r2SCAN run on Co-Ni-Cu compound CoNi7Cu4 (P-3m1) finished: Vzz(Co) = 2.77 ×10²¹ V/m², η of the EFG at Co = 0.00, Co quadrupolar coupling magnitude = 28.1 MHz, highest pure quadrupole resonance frequency of cobalt = 6.02 MHz
r2SCAN run on Pd-Au-Sn compound Pd3AuSn (Cmcm) finished: palladium 4d density of states at the Fermi energy per eV per palladium atom = 0.30, gold 5d density of states at the Fermi energy per eV per gold atom = 0.098, tin 5s density of states at the Fermi energy per eV per tin atom = 0.088, tin 5p density of states at the Fermi energy per eV per tin atom = 0.38
r2SCAN shifted to the HSE06 gap run on strontium ruthenium oxide (SrRuO3) (P2_1/m) finished: n(589 nm) at 20° from the a axis = 2.18, refractive index nb at 589 nm = 2.57, n (λ = 589 nm, E at 32° to c) = 2.60
r2SCAN run on lanthanum iridium copper germanide (La2Ir4CuGe3) (P-4m2) finished: reflectance at a wavelength of 450 nm = 48 %, reflectance at a wavelength of 550 nm = 52 %, reflectance at a wavelength of 633 nm = 55 %, reflectance at a wavelength of 650 nm = 55 %
r2SCAN+U run on BaMn2Si2O7 (C2/c) finished: B/G ratio = 2.04, compressional wave velocity = 5.17 km/s, transverse speed of sound = 2.81 km/s, mean acoustic wave velocity = 3.14 km/s, characteristic Debye temperature Θ = 389 K, minimum lattice thermal conductivity κ_min = 1.0 W/m-K
r2SCAN run on Sr-Ag-Al compound SrAgAl3 (Cmcm) finished: ħω_p (intraband, unscreened) = 4.77 eV, lowest principal unscreened plasma frequency = 4.36 eV, lowest-energy plasmon = 12.33 eV, plasmonic FOM (−Re ε/Im ε) at 633 nm = 0.25, solar absorptivity of the opaque material = 38 %, daylight transmission at 10 nm thickness = 27 %
r2SCAN run on manganese hafnium selenide (Mn2HfSe4) (P4_122) finished: net magnetic moment μ = 0.00 μB/atom
r2SCAN run on strontium scandium rhodium oxide (Sr3ScRhO6) (R-3c) finished: B/G ratio = 1.78, compressional wave velocity = 6.21 km/s, transverse speed of sound = 3.52 km/s, mean acoustic wave velocity = 3.91 km/s, characteristic Debye temperature Θ = 489 K, minimum lattice thermal conductivity κ_min = 1.3 W/m-K
r2SCAN run on Y-Rh-Sn compound YRh4Sn (F-43m) finished: mean Y Bader volume = 13.9 Å3, mean Rh Bader volume = 17.1 Å3, mean Sn Bader volume = 19.5 Å3
r2SCAN run on Nb4AlC2As (P-6m2) finished: Vzz(Al) = -4.36 ×10²¹ V/m², η of the EFG at Al = 0.00, Al quadrupolar coupling magnitude = 15.4 MHz, highest pure quadrupole resonance frequency of aluminum = 4.63 MHz, Vzz(C) = 0.14 ×10²¹ V/m², η of the EFG at C = 0.00
r2SCAN run on Ti2CoIr2CuIn2 (P-4m2) finished: average volume per atom = 15.3 Å3/atom
r2SCAN run on Ta2WMo2Si3 (Ibam) finished: heat of formation = -0.47 eV per atom